Within ωB97M-V//r²SCAN+rVV10, the reaction SbH3(g) → SbH2* + H* (dissociative adsorption) at neighbouring atoms of two dimers in one row (bare Si and bare Si) on otherwise H-terminated Si(001)-(2×1) (in-plane supercell area 2.36 nm²) (remark: not checked against measurements) is found to have an E(product) − E(separated reactants) of -3.21 eV.
The reaction [C4H9S]* + ZrCl4 → Cl* + [C4H9S]ZrCl3 at a full inhibitor layer of butanethiol (bound by BuSH → C4H9S* + ½ H2; 5.6 per nm²) on pristine TiN(100) (in-plane cell area 1.78 nm²) was studied in r²SCAN+rVV10 (remark: not checked against measurements; other bonds change too; the reference layer relaxed to a lower form), where its ΔE_rxn (separated reactants → separated products) equals 1.80 eV.
Al(CH₃)F(ads) → AlF(ads) + CH₃(ads) on Rh(111) was studied in rev-vdW-DF2 (remark: this method puts whole depositions too far uphill), where its reaction energy for separately adsorbed reactants and products equals -0.21 eV.
Within r²SCAN+rVV10, the reaction O-H* + Hf(NMe2)4 → O-Hf(NMe2)3* + HNMe2 (Hf(NMe2)4 = tetrakis(dimethylamido)hafnium) at a full inhibitor layer of ethanol (bound by EtOH + OH* → C2H5O* + H2O; 5.4 per nm²) on amorphous Al₂O₃ with 7.2×10¹⁴ OH/cm² (in-plane cell area 1.11 nm²) (remark: not checked against measurements; a surface atom is drawn up, over an unknown barrier; one patch of a glass that a learned potential made; the slab has a lower form) is found to have a reaction energy to the adsorbed products, relative to the separated reactants of -0.32 eV and a ΔE_rxn (separated reactants → separated products) of 0.08 eV.
Within optB88-vdW//rev-vdW-DF2, the H-transfer step from adsorbed BHCl₂ to the Mo(111) surface, BHCl₂* → BCl₂* + H* (remark: not checked against measurements) is found to have a reaction energy for separately adsorbed reactants and products of 0.42 eV.
Within rev-vdW-DF2//r²SCAN+rVV10, the reaction Mo(CO)6 → Mo(CO)5* + CO* at a full inhibitor layer of 1,2,4-triazole (bound by triazole → C2H3N3*; 2.7 per nm²) on clean W(110) (in-plane cell area 1.48 nm²) (remark: not checked against measurements) is found to have a reaction energy to the adsorbed products, relative to the separated reactants of -1.50 eV.
the reaction CH3CHC* → CH2CHC* + H* on Si-terminated ZrSi2(021) (axes c < a < b) was studied in optB88-vdW//rev-vdW-DF2 (remark: not checked against measurements), where its reaction energy for separately adsorbed reactants and products equals -0.29 eV.
the reaction Ni(tmeda)Cl2* + SiI3* → Ni(tmeda)Cl* + SiClI3* on Ni-terminated δ-Ni2Si(100) (axes b < a < c) (tmeda: tetramethylethylenediamine) was studied in optB88-vdW//rev-vdW-DF2 (remark: this method puts whole depositions too far uphill), where its reaction energy for separately adsorbed reactants and products equals 0.15 eV.
the reaction CH3CH2CH* → CH3CH2C* + H* on Al-terminated γ-TiAl(110) was studied in r²SCAN+rVV10//rev-vdW-DF2 (remark: not checked against measurements; the slab's lower magnetic state isn't used), where its reaction energy for separately adsorbed reactants and products equals -0.43 eV.
The ligand transfer O* + SF4 → O-SF3* + F*, which hands F to a top Hf atom (originally bonded to 5 O) on clean a-HfO₂ (1.19 nm² slab cell) was studied in ωB97M-V//r²SCAN+rVV10 (remark: not checked against measurements; one patch of a glass that a learned potential made), where its energy of the product relative to the separated reactants equals -2.79 eV.
the reaction C2H6* → C2H5* + H* on Al/Rh-terminated RhAl(110) was studied in r²SCAN+rVV10//rev-vdW-DF2 (remark: not checked against measurements), where its reaction energy for separately adsorbed reactants and products equals 0.29 eV.
Within r²SCAN+rVV10//rev-vdW-DF2, dissociation of adsorbed WO₂Cl into WO₂* and Cl* on Si-terminated t-WSi₂(112) (tetragonal) (remark: this method puts whole depositions too far uphill; the surface itself rearranges) is found to have a reaction energy for separately adsorbed reactants and products of -0.09 eV.
Within r²SCAN+rVV10//rev-vdW-DF2, the Ru(0001) surface reaction C₆H₆* + O* → c-CCHCHCHCHCH* + OH* (remark: not checked against measurements) is found to have a reaction energy for separately adsorbed reactants and products of 1.07 eV.
the reaction TiI4* + SiI3* → TiI3* + SiI4* on Si-terminated C54-TiSi2(111) was studied in optB88-vdW//rev-vdW-DF2 (remark: this method puts whole depositions too far uphill), where its reaction energy for separately adsorbed reactants and products equals 0.65 eV.
Within rev-vdW-DF2 on r²SCAN+rVV10 geometries, the reaction Si-O + HF → Si-F + H-O of one molecule with one Si-O bond in amorphous SiOCN with 11% H (modelled as Si40O40N18C10H14) (lowest found in a search over such bonds) (remark: the same calculation in r2SCAN+rVV10 missed its lab check on reaction energies; the glass is a bond-switching model) is found to have a net reaction energy E_rxn (reference: molecule in vacuum and empty glass matrix, negative values favorable) of -1.24 eV.
Within r²SCAN+rVV10//rev-vdW-DF2, the reaction CHCH(O)CHC* + O* → CCHCH(C)O* + OH* on the Ir(111) surface (remark: not checked against measurements) is found to have a reaction energy for separately adsorbed reactants and products of 0.22 eV.
Within HSE06-D3(BJ)//r²SCAN+rVV10, the reaction [C6H4N3]* + Ru(tmm)(CO)3 → [C6H4N3]Ru(tmm)(CO)2* + CO (Ru(tmm)(CO)3 = tricarbonyl(trimethylenemethane)ruthenium) at a full inhibitor layer of benzotriazole (bound by benzotriazole + OH* → C6H4N3* + H2O; 2.1 per nm²), less one molecule per cell, on amorphous SiO₂ with 4.1×10¹⁴ OH/cm² (in-plane cell area 1.45 nm²) (remark: not checked against measurements; one patch of a glass that a learned potential made; the reference layer relaxed to a lower form; the slab has a lower form) is found to have a reaction energy to the adsorbed products, relative to the separated reactants of 0.68 eV and a ΔE_rxn (separated reactants → separated products) of 0.85 eV.
The reaction O-H* + SiMe3(NMe2) → O-SiMe3* + HNMe2 (SiMe3(NMe2) = (dimethylamino)trimethylsilane) on hydroxylated monoclinic ZrO₂ (1̄11) surface with a bridging OH density of 4.5 nm⁻² (in-plane cell area 1.33 nm²) was studied in optB88-vdW//r²SCAN+rVV10 (remark: not checked against measurements), where its reaction energy to the adsorbed products, relative to the separated reactants equals -1.55 eV, its ΔE_rxn (separated reactants → separated products) equals -1.02 eV and its reaction energy for desorption of the gaseous product equals 0.52 eV.
The reaction O-H* + Ru(C6H6)(chd) → O-Ru(C6H6)(chd·H)* (Ru(C6H6)(chd) = (benzene)(1,3-cyclohexadiene)ruthenium) on amorphous TiO₂ with 4.1×10¹⁴ OH/cm² (in-plane cell area 1.46 nm²) was studied in r²SCAN+rVV10 (remark: not checked against measurements; one patch of a glass that a learned potential made), where its reaction energy to the adsorbed products, relative to the separated reactants equals -1.48 eV.
Within optB88-vdW//rev-vdW-DF2, the reaction Co(tmeda)Cl2* → Co(CH3N(CH3)CH2CHN(CH3)CH3)Cl2* + H* on Si-terminated CoSi2(111) (tmeda: tetramethylethylenediamine) (remark: this method puts whole depositions too far uphill; a bond is so stretched that an adsorbate may be little more than its pieces) is found to have a reaction energy for separately adsorbed reactants and products of -0.38 eV.
Within r²SCAN+rVV10, the reaction O-H* + Ta(NMe2)5 → O-Ta(NMe2)4* + HNMe2 (Ta(NMe2)5 = pentakis(dimethylamido)tantalum) on Cu₂O(100) with a bridging OH density of 5.6 nm⁻², as a model of the native oxide on Cu (in-plane cell area 1.43 nm²) (remark: not checked against measurements) is found to have a reaction energy to the adsorbed products, relative to the separated reactants of -2.12 eV, a ΔE_rxn (separated reactants → separated products) of -1.19 eV, a reaction energy from the separated reactants to the separated products, with the surface annealed of -1.71 eV and a reaction energy for desorption of the gaseous product of 0.93 eV.
SiCl₃* dissociation to SiCl₂* and Cl* on Mo/Si-terminated t-MoSi₂(110) was studied in optB88-vdW//rev-vdW-DF2 (remark: not checked against measurements), where its reaction energy for separately adsorbed reactants and products equals -0.08 eV.
Within RPBE//r²SCAN+rVV10, the reaction Cl* + H* → HCl(g) (recombinative desorption) at the two atoms of one dimer (Ge-Cl and Ge-H) on otherwise clean Si₀.₇₅Ge₀.₂₅(001)-(2×1) strained to the Si lattice constant (−1.0%) (in-plane supercell area 2.36 nm²) (remark: not checked against measurements; one random arrangement of the alloy) is found to have a reaction energy to the separated products of 1.28 eV, a reaction energy to the adsorbed products, before desorption of 1.30 eV and an energy cost of desorbing the gaseous product from the surface of -0.02 eV.
the dissociation of adsorbed CH₃C(CH₂)NC into adsorbed CH₃C(CH)NC and H on the Ni/Si-terminated NiSi(111) surface was studied in r²SCAN+rVV10//rev-vdW-DF2 (remark: not checked against measurements; the surface itself rearranges), where its reaction energy for separately adsorbed reactants and products equals 0.13 eV.
The reaction Cl* + H* → HCl(g) (recombinative desorption) at the two atoms of one dimer (Si-Cl and Si-H) on Si₀.₂₅Ge₀.₇₅(001) 2×1 surface with spectator H adatoms away from the reaction site, its in-plane lattice fixed to that of Si (−3.0% strain) (in-plane supercell area 2.36 nm²) was studied in HSE06-D3(BJ)//r²SCAN+rVV10 with a ωB97M-V cluster correction (remark: not checked against measurements; one random arrangement of the alloy), where its reaction energy to the separated products equals 3.09 eV.
Within r²SCAN+rVV10//rev-vdW-DF2, the reaction SiCl2F2* → SiCl2F* + F* on Ru/Si-terminated CsCl-type RuSi(110) (remark: not checked against measurements) is found to have a reaction energy for separately adsorbed reactants and products of -0.51 eV.
Within RPBE//r²SCAN+rVV10, the reaction H* + H* → H2(g) (recombinative desorption) at the two atoms of one dimer (Si-H and Si-H) on H-covered Ge(001)-2×1, with its top layer of Si (in-plane supercell area 2.56 nm²) (remark: not checked against measurements) is found to have a reaction energy to the separated products of 1.75 eV, a reaction energy to the adsorbed products, before desorption of 1.76 eV and an energy cost of desorbing the gaseous product from the surface of -0.01 eV.
Within rev-vdW-DF2, the reaction AlI* → Al* + I* on Al-terminated Al3Ta(110) (remark: this method puts whole depositions too far uphill; the surface itself rearranges) is found to have a reaction energy for separately adsorbed reactants and products of -0.32 eV.
Within optB88-vdW//rev-vdW-DF2, the reaction Ni(tmeda)Cl2* + Al(CH3)3* → Ni(tmeda)Cl* + Al(CH3)3Cl* on Al/Ni-terminated NiAl(110) (tmeda: tetramethylethylenediamine) (remark: this method puts whole depositions too far uphill) is found to have a reaction energy for separately adsorbed reactants and products of -0.75 eV.
The reaction SiHSiH3(g) + H* → SiH2(SiH3)* (insertion in a surface bond) at a surface Ge atom on H-covered Ge(110) (1.36 nm² cell) was studied in ωB97M-V//r²SCAN+rVV10 (remark: not checked against measurements; a structure isn't fully relaxed), where its E(product) − E(separated reactants) equals -2.89 eV.
the reaction Mo(N(CH3)2)4* + H* → Mo(N(CH3)2)3* + HN(CH3)2* on Si-terminated Mo3Si(110) was studied in rev-vdW-DF2 (remark: this method puts whole depositions too far uphill; an adsorbed state has a lower form, perhaps behind a barrier), where its reaction energy for separately adsorbed reactants and products equals -3.42 eV.
Within r²SCAN on r²SCAN+rVV10 geometries, the reaction Al-O + H2O → Al-OH + H-O of one molecule with one Al-O bond in amorphous MgAl₂O₄ network (attack at Al with 5 O nearest neighbors, breaking a typical 1.82 Å bond to O, which has 2 Al and 1 Mg neighbors and bond angles of 98° and 116° with that bond) (remark: the same calculation in r2SCAN+rVV10 missed its lab check on reaction energies; a learned potential made the glass; other bonds change too; the search is unsure in glasses with a metal; the molecule falls apart with no barrier; includes a lasting rearrangement of the glass) is found to have a net reaction energy E_rxn (reference: molecule in vacuum and empty glass matrix, negative values favorable) of 0.49 eV.